Simulation summary

DFT-PBEsol gives hexagonal Sc₂O₂S (space group P6₃/mmc) a direction-averaged hole mass mh (harmonic mean) of 0.876 m₀. DFT-PBEsol predicts that monoclinic ordered Sn₀.₂₅Si₀.₇₅O₂ (space group C2/m) (at 9 GPa) has a direction-averaged hole mass mh (harmonic mean) of 1.276 m₀. DFT-PBEsol predicts that cubic ordered Sn₀.₅Si₀.₅O₂ (space group F4̄3m) (remark: doubtful) has a direction-averaged hole mass mh (harmonic mean) of 2.511 m₀. DFT-PBE gives monoclinic ordered Ge₁.₅Si₁.₅N₄ (space group Cc) (+2% biaxial strain in the (100) plane, other dimensions held) (remark: doubtful) a direction-averaged hole mass mh (harmonic mean) of 1.582 m₀. DFT-PBE gives monoclinic indium aluminum nitride (In₂AlN₃) (space group C2/m) a direction-averaged hole mass mh (harmonic mean) of 0.465 m₀. In the lab, unstrained CdTe (F-43m) shows a hole mass of 0.72 m_e. AM05 predicts that sphalerite-type CdTe (on the lattice of HgTe) has a direction-averaged hole mass mh (harmonic mean) of 0.142 m₀. DFT-r2SCAN predicts that HfTiO4 (space group Pmmm) (-3.6% uniaxial strain along [100]) has a direction-averaged hole mass mh (harmonic mean) of 2.828 m₀ and a uniaxial normal stress (compression negative) of -15.52 GPa. DFT-r2SCAN predicts that orthorhombic scandium lead niobium oxide (ScPb₂NbO₆) (space group Pmm2) (+1.6% uniaxial strain along [010], other dimensions held) (remark: doubtful) has a direction-averaged hole mass mh (harmonic mean) of 0.582 m₀. DFT-PBEsol predicts that a sheet of Sn2GeSe6 has a direction-averaged hole mass mh (harmonic mean) of 0.314 m₀. PBEsol+U predicts that cubic lead titanium manganese oxide (Pb₂TiMnO₆) (space group Fm3̄m) (remark: not the ground state) has a direction-averaged hole mass mh (harmonic mean) of 0.406 m₀ and a max. atomic spin moment ms of 2.920 Bohr magnetons. DFT-r2SCAN predicts that orthorhombic aluminum niobium oxide (AlNbO₄) (space group Pbcn) (-2.4% biaxial strain in the (001) plane) (remark: doubtful) has a direction-averaged hole mass mh (harmonic mean) of 1.043 m₀. optB88-vdW gives orthorhombic ordered Zr₀.₇₅Ti₀.₂₅O₂ (space group Amm2) (-1.5% uniaxial strain along [100], other dimensions held) (remark: doubtful) a direction-averaged hole mass mh (harmonic mean) of 1.671 m₀. r2SCAN+D3(BJ) predicts that rhombohedral AsI₃ (space group R3̄) (at 1 GPa) (remark: doubtful) has a direction-averaged hole mass mh (harmonic mean) of 0.901 m₀. DFT-r2SCAN predicts that tetragonal barium strontium zirconium oxide (BaSrZr₂O₆) (space group P4/mmm) (at 4.5 GPa) (remark: doubtful) has a direction-averaged hole mass mh (harmonic mean) of 1.253 m₀. r2SCAN+SOC predicts that tetragonal magnesium tin zinc oxide (MgSn₂ZnO₄) (space group P4/nmm) has a direction-averaged hole mass mh (harmonic mean) of 0.679 m₀. DFT-r2SCAN predicts that cubic perovskite CsCdF₃ (space group Pm3̄m) (+3% biaxial strain in the (111) plane) (remark: doubtful) has a direction-averaged hole mass mh (harmonic mean) of 1.133 m₀.